Crystal  Symmetry  Case  Theory  Remark  Result
lanthanum nickel copper silicide La$_2$Ni$_4$CuSi$_3$  P$\bar{4}$m2, no. 115  -  PBEsol+SOC  -  density of states within about 0.2 eV of the Fermi level 0.716 states/eV per atom
GeSb$_2$Se$_2$Te$_2$  R$\bar{3}$m, no. 166  -  r2SCAN meta-GGA  -  density of states within about 0.2 eV of the Fermi level 0.454 states/eV per atom
tungsten nitride WN$_2$  R$\bar{3}$m, no. 166  -  HSE06 hybrid DFT  -  density of states within about 0.2 eV of the Fermi level 0.240 states/eV per atom; mean Fermi velocity 5.645 10⁵ m/s; shear modulus (Hill average) 62.54 GPa; Young's modulus (Hill average) 177.3 GPa; elastic constant C11 449.2 GPa; elastic constant C12 309.2 GPa
Sc-Ni-Zn compound Sc$_3$NiZn$_2$  P$\bar{3}$m1, no. 164  -  DFT-LDA  -  density of states within about 0.2 eV of the Fermi level 0.727 states/eV per atom
Co-Ag-Ir compound Co$_2$Ag$_2$Ir$_3$  Cm, no. 8  -0.8% isotropic strain within the (001) plane  DFT (PBEsol)  -  density of states within about 0.2 eV of the Fermi level 1.135 states/eV per atom; spin polarisation near the Fermi level -12.15 %; largest spin moment on one atom 1.666 μB; energy relative to the unstrained cell 1.542 meV/atom; mean in-plane stress, positive in tension -2.304 GPa
Zr-Nb-Cr compound Zr$_2$Nb$_3$Cr  R$\bar{3}$m, no. 166  -  OFR2  -  density of states within about 0.2 eV of the Fermi level 1.576 states/eV per atom
Ta4SnC2As  P-6m2  +2.4% biaxial strain in the (0001) plane, other dimensions held  DFT (PBEsol)  -  density of states within about 0.2 eV of the Fermi level 0.402 states/eV per atom; energy relative to the unstrained cell 20.84 meV/atom; mean in-plane stress, positive in tension 8.952 GPa
Y4Hf3  I4/mmm  +3% biaxial strain in the (001) plane  optB88-vdW  doubtful: the average over energy may be far from the value at the Fermi level itself, and can even change the other way  density of states within about 0.2 eV of the Fermi level 1.709 states/eV per atom
HfSTe  P-6m2  -  rev-vdW-DF2  -  density of states within about 0.2 eV of the Fermi level 0.498 states/eV per atom
La-Fe-Co compound LaFeCo  Imma, no. 74  cell parameters taken from ScFeCo  DFT (PBEsol)  -  density of states within about 0.2 eV of the Fermi level 1.254 states/eV per atom; spin polarisation near the Fermi level -52.48 %; largest spin moment on one atom 1.371 μB
Zr-Pd-Cu compound Zr$_2$PdCu  P4/mmm, no. 123  uniaxially strained by +2% along [110]  HSE06 hybrid DFT  -  density of states within about 0.2 eV of the Fermi level 0.668 states/eV per atom; mean Fermi velocity 5.006 10⁵ m/s
Li$_2$PbPH  Cmcm, no. 63  -  DFT-LDA  -  density of states within about 0.2 eV of the Fermi level 0.104 states/eV per atom
Hf-Pd-Ni-Al compound HfPdNiAl  P6$_3$mc, no. 186  -  DFT-LDA  -  density of states within about 0.2 eV of the Fermi level 0.590 states/eV per atom; energy relative to the P-3m1 structure 13.25 meV/atom
molybdenum cobalt gallium carbide MoCoGaC  P$\bar{3}$m1, no. 164  -  HSE06 hybrid DFT  -  density of states within about 0.2 eV of the Fermi level 0.294 states/eV per atom
Zr3AlN  Cmcm  +3% uniaxial strain along [001], other dimensions held  DFT-LDA  -  density of states within about 0.2 eV of the Fermi level 0.633 states/eV per atom
Ti-Co-Al compound TiCo$_3$Al$_5$  Imm2, no. 44  cell parameters taken from TiPt$_3$Al$_5$  DFT (PBEsol)  -  density of states within about 0.2 eV of the Fermi level 0.853 states/eV per atom
Ta6Mo  I4/mmm  -  revTPSS  -  density of states within about 0.2 eV of the Fermi level 1.191 states/eV per atom
CmPt$_2$  Fd$\bar{3}$m, no. 227  under an applied pressure of 6 GPa  DFT (PBEsol)  -  density of states within about 0.2 eV of the Fermi level 0.496 states/eV per atom; largest spin moment on one atom 6.663 μB
Ba2Re2Rh2As3P  C2  at 4.5 GPa  r2SCAN meta-GGA  -  density of states within about 0.2 eV of the Fermi level 0.351 states/eV per atom
Hf3Cu4SiGe  P-6  -  vdW-DF-C09  -  density of states within about 0.2 eV of the Fermi level 0.324 states/eV per atom
Ta-Re compound Ta$_4$Re  I4/m, no. 87  -  AM05  -  density of states within about 0.2 eV of the Fermi level 0.798 states/eV per atom
FePt2Ge  Fm-3m  -  DFT (PBEsol)  -  density of states within about 0.2 eV of the Fermi level 0.955 states/eV per atom; mean Fermi velocity 3.820 10⁵ m/s; spin polarisation near the Fermi level -45.10 %; largest spin moment on one atom 2.880 μB
Sc$_3$PBi$_2$  P$\bar{3}$m1, no. 164  -  HSE06 hybrid DFT  -  density of states within about 0.2 eV of the Fermi level 0.192 states/eV per atom
Rh-Al compound Rh$_7$Al  Fm$\bar{3}$m, no. 225  -1.5% isotropic strain within the (001) plane  r2SCAN meta-GGA  -  density of states within about 0.2 eV of the Fermi level 0.933 states/eV per atom; energy relative to the unstrained cell 8.453 meV/atom; mean in-plane stress, positive in tension -6.540 GPa
Ag  -  +1.5% isotropic strain within the (110) plane  DFT-LDA  -  density of states within about 0.2 eV of the Fermi level 0.273 states/eV per atom; mean Fermi velocity 13.94 10⁵ m/s
magnesium ruthenium palladium silicide Mg$_3$RuPd$_2$Si$_3$  P$\bar{6}$2m, no. 189  -  SCAN  -  density of states within about 0.2 eV of the Fermi level 0.395 states/eV per atom
V-Sn compound VSn  P6/mmm, no. 191  +1% isotropic strain within the (10$\bar{1}$0) plane  r2SCAN meta-GGA  -  density of states within about 0.2 eV of the Fermi level 0.770 states/eV per atom; energy relative to the unstrained cell 2.825 meV/atom; mean in-plane stress, positive in tension 2.304 GPa
alpha-WB  I41/amd  -  r2SCAN+rVV10  -  density of states within about 0.2 eV of the Fermi level 0.278 states/eV per atom
lanthanum zirconium germanide LaZr$_2$Ge  Cmcm, no. 63  -  DFT (PBEsol)  -  density of states within about 0.2 eV of the Fermi level 1.234 states/eV per atom
Ba-Cu-Cd-Al compound Ba$_2$CuCd$_4$Al$_3$  P$\bar{4}$m2, no. 115  -  HSE06 hybrid DFT  -  density of states within about 0.2 eV of the Fermi level 0.379 states/eV per atom
platinum nickel palladium silicide Pt$_5$NiPdSi$_2$  I$\bar{4}$m2, no. 119  +1% biaxial strain in (001), no Poisson relaxation  r2SCAN meta-GGA  -  density of states within about 0.2 eV of the Fermi level 0.654 states/eV per atom; energy relative to the unstrained cell 4.289 meV/atom; mean in-plane stress, positive in tension 4.133 GPa
WNb2S4Se2  P3m1  +4.5% biaxial strain in the (0001) plane, other dimensions held  GFN1-xTB (tight binding)  doubtful: it relaxed to a cell whose proportions differ from the given one's by over 8%  density of states within about 0.2 eV of the Fermi level 1.103 states/eV per atom; energy relative to the unstrained cell 34.13 meV/atom; mean in-plane stress, positive in tension 6.245 GPa